First-principles data

r2SCAN gives Mg4PtCu2 [R-3m] a Pt 5d orbital occupancy per atom of 9.4, a mean energy of the filled platinum 5d states measured from the Fermi level of -3.46 eV, a Cu 3d orbital occupancy per atom of 9.9 and a mean energy of the filled copper 3d states measured from the Fermi level of -3.08 eV.

r2SCAN+rVV10 gives C7H6N4NiS2 [P21/c, No. 14] a Ni 3d orbital occupancy per atom of 8.3, an occupied Ni 3d band center relative to the valence band maximum of -2.02 eV, a C 2p orbital occupancy per atom of 2.5, an occupied C 2p band center relative to the valence band maximum of -5.33 eV, a N 2p orbital occupancy per atom of 3.6 and an occupied N 2p band center relative to the valence band maximum of -4.68 eV.

r2SCAN predicts that IrNi3Sc2Si4 [P-4m2, No. 115] has a Sc 3d orbital occupancy per atom of 1.9, a mean energy of the filled scandium 3d states measured from the Fermi level of -2.41 eV, a Ni 3d orbital occupancy per atom of 8.9, a mean energy of the filled nickel 3d states measured from the Fermi level of -2.78 eV, an Ir 5d orbital occupancy per atom of 8.1 and a mean energy of the filled iridium 5d states measured from the Fermi level of -3.90 eV.

r2SCAN predicts that KRh2SbP [I4mm] has a K 3p orbital occupancy per atom of 6.0, a mean energy of the filled potassium 3p states measured from the Fermi level of -15.39 eV, a Rh 4d orbital occupancy per atom of 8.3, a mean energy of the filled rhodium 4d states measured from the Fermi level of -3.54 eV, a Sb 5s orbital occupancy per atom of 1.7 and a mean energy of the filled antimony 5s states measured from the Fermi level of -10.13 eV.

r2SCAN+rVV10 gives SnH6C2OSF2 [P-1, No. 2] a F 2p orbital occupancy per atom of 5.6 and an occupied F 2p band center relative to the valence band maximum of -3.80 eV.

r2SCAN gives AlPt5Pd2 [I4/mmm, No. 139] a Pd 4d orbital occupancy per atom of 9.3, a mean energy of the filled palladium 4d states measured from the Fermi level of -2.67 eV, a Pt 5d orbital occupancy per atom of 8.9, a mean energy of the filled platinum 5d states measured from the Fermi level of -3.53 eV, an Al 3p orbital occupancy per atom of 2.1 and a mean energy of the filled aluminum 3p states measured from the Fermi level of -5.20 eV.

r2SCAN gives SnZn3Zr2 [Fmmm, No. 69] a Sn 5p orbital occupancy per atom of 3.5 and a mean energy of the filled tin 5p states measured from the Fermi level of -3.40 eV.

r2SCAN predicts that GaPdIrZr [F-43m, No. 216] has a Zr 4d orbital occupancy per atom of 2.9, a mean energy of the filled zirconium 4d states measured from the Fermi level of -3.41 eV, an Ir 5d orbital occupancy per atom of 8.0, a mean energy of the filled iridium 5d states measured from the Fermi level of -3.10 eV, a Pd 4d orbital occupancy per atom of 9.2 and a mean energy of the filled palladium 4d states measured from the Fermi level of -3.88 eV.